Computed values

Task: estimate the r2SCAN result for the (110) surface of LaAuZn3 in Cmcm (ending in Au over La).
Answer: workfunction 3.57 eV

Task: estimate the r2SCAN result for the (11-20) surface of SrCo2Al9 in P6/mmm (ending in 2 Al over 2 Al and SrCo2Al3).
Answer: workfunction 4.29 eV

Task: estimate the r2SCAN result for the (110) surface of YCo2Al10 in Cmcm, orthorhombic (3 Al termination above 2 Al).
Answer: workfunction 4.06 eV

Task: estimate the r2SCAN+rVV10 result for the (010) surface of AgSn2Sb3 in Cc, monoclinic (half a plane of Sn2Sb2 termination above AgSnSb2).
Answer: workfunction 4.76 eV

Task: estimate the r2SCAN result for the (111) surface of purple plague (AuAl2) in Fm-3m, cubic (Al termination above Au).
Answer: workfunction 4.50 eV

Q: What does r2SCAN give for the (010) surface of SrMg11Ag in C2/m (ending in SrMgAg over 2 Mg)?
A: The workfunction is 3.04 eV.

Task: estimate the r2SCAN result for the (11-20) surface of Ag2Ga in P-62m (ending in 2 Ga (out of 3 Ga) over Ag).
Answer: workfunction 4.55 eV

Task: estimate the r2SCAN result for the (10-11) surface of Fe7Co in R-3m (ending in Fe over Fe, Fe, Fe and Co).
Answer: workfunction 3.92 eV

Q: What does r2SCAN give for the (100) surface of La2NiGa12 in P4/nbm, tetragonal (2 Ga termination above La2NiGa4)?
A: The workfunction is 3.82 eV.

Task: estimate the r2SCAN result for the (110) surface of Tb2Ni2Sn in P4/mbm (ending in Tb over 2 Sn).
Answer: workfunction 3.30 eV

Q: What does r2SCAN give for the (0001) surface of Sc6VO12 in R-3, rhombohedral (3 O termination above 3 O and 3 Sc)?
A: The workfunction is 6.56 eV.

Task: estimate the r2SCAN+rVV10 result for the (011) surface of Ga4BiAs3 in Amm2, orthorhombic (BiAs termination above 2 Ga).
Answer: workfunction 5.60 eV

Q: What does r2SCAN give for the (100) surface of V3Co in Pm-3n (ending in V over V2Co)?
A: The workfunction is 3.95 eV.

Q: What does r2SCAN give for the (312) surface of ordered TiGe0.25Si1.75 in I2_12_12_1, orthorhombic (Ti2GeSi3 termination above Ti2Si4)?
A: The workfunction is 4.15 eV.

Q: What does r2SCAN give for the (001) surface of La5V3O7S6 in Pmmn, orthorhombic (S termination above 2 La)?
A: The workfunction is 3.97 eV.

Task: estimate the r2SCAN result for the (001) surface of La3Si2 in P4/mbm, tetragonal (LaSi2 termination above 2 La).
Answer: workfunction 2.77 eV

Q: What does r2SCAN give for the (001) surface of NbCo2B in P2_1/c, monoclinic (Nb termination above B)?
A: The workfunction is 3.63 eV.

Task: estimate the r2SCAN result for the (103) surface of BaIr2B2 in I4/mmm, tetragonal (half a plane of Ba termination above B).
Answer: workfunction 3.02 eV

Q: What does r2SCAN give for the (20-1) surface of Cu2CdSnSeS3 in Cm, monoclinic (CdSnS2 termination above Cu2SeS)?
A: The workfunction is 5.20 eV.

Task: estimate the r2SCAN result for the (111) surface of NiRhP in P4/nmm, tetragonal (P termination above Rh).
Answer: workfunction 5.05 eV

Q: What does r2SCAN give for the (112) surface of LaIr2B2C in I4/mmm, tetragonal (B termination above LaIr2C)?
A: The workfunction is 4.04 eV.

Q: What does r2SCAN give for the (0001) surface of V6C2N in P-31m (ending in N over 3 V)?
A: The workfunction is 4.85 eV.

Q: What does r2SCAN+rVV10 give for the (010) surface of Nb4SiTe4 in Pbam (ending in Te over Te and Nb)?
A: The workfunction is 5.01 eV.

Task: estimate the r2SCAN result for the (111) surface of CsCl-type YIn (half a plane of In termination above Y).
Answer: workfunction 3.68 eV